Computed values

Calculations on the reaction [C4H9S]* + Hf(NMe2)4 → NMe2* + [C4H9S]Hf(NMe2)3 (Hf(NMe2)4 = tetrakis(dimethylamido)hafnium) at a full inhibitor layer of butanethiol (bound by BuSH → C4H9S* + ½ H2; 6.1 per nm²), less one molecule per cell, on bare W(110) slab (1.48 nm² cell, gas at 10 Pa) with transition-state theory on optB88-vdW//r2SCAN+rVV10 (remark: not checked against measurements; from a constrained structure, not a true saddle; the final products' energy is unknown; the reference layer relaxed to a lower form; with estimated vibrations) yield a log10 of the net rate per site in s⁻¹, ignoring competing reactions (150 °C) of -65.2, a log10 of the net rate per site in s⁻¹, ignoring competing reactions (250 °C) of -54.1 and a log10 of the net rate per site in s⁻¹, ignoring competing reactions (350 °C) of -46.5.
Calculations on bis(ethylcyclopentadienyl)ruthenium adsorbed on a full inhibitor layer of (dimethylamino)trimethylsilane (bound by SiMe3(NMe2) → SiC5H14N* + ½ H2; 2.0 per nm²) on bare Cu(100) slab (1.01 nm² cell, gas at 10 Pa) with transition-state theory on rev-vdW-DF2//r2SCAN+rVV10 (remark: not checked against measurements; crowded by its periodic images; with estimated vibrations) yield a log10 of the equilibrium fractional coverage by the intact molecule, ignoring reactions (250 °C) of -8.2.
With transition-state theory on r2SCAN+rVV10, we obtain for the reaction Co(C5H5)* + H2 → CoH(C5H5)* + H* (with that H on an atom that held the fragment) on amorphous HfO2 with 6.7 OH per nm², carrying the product of O-H* + CoCp2 → O-Co(C5H5)* + CpH (1.19 nm² cell, gas at 10 Pa) (remark: not checked against measurements; one patch of a glass that a learned potential made; the precursor's own reaction is doubtful; the product can fall back, so it assumes a further step that takes 1 s; the reference surface relaxed to a lower form; with estimated vibrations) a log10 of the net rate per site in s⁻¹, ignoring competing reactions (150 °C) of -15.9, a log10 of the net rate per site in s⁻¹, ignoring competing reactions (250 °C) of -15.1, a log10 of the net rate per site in s⁻¹, ignoring competing reactions (350 °C) of -14.5 and a log10 of the net rate per site in s⁻¹, ignoring competing reactions (450 °C) of -14.2.
Calculations on the reaction [C4H9S]* + WOCl4 → Cl* + [C4H9S]WOCl3 at a full inhibitor layer of butanethiol (bound by BuSH → C4H9S* + ½ H2; 5.6 per nm²) on clean TiN(100) surface (1.78 nm² cell, gas at 10 Pa) with transition-state theory on rev-vdW-DF2//r2SCAN+rVV10 (remark: not checked against measurements; from a constrained structure, not a true saddle; the reference layer relaxed to a lower form; the top may be a constrained point on the way into the layer; with estimated vibrations) yield a log10 of the reaction probability per collision (400 °C) of -17.4.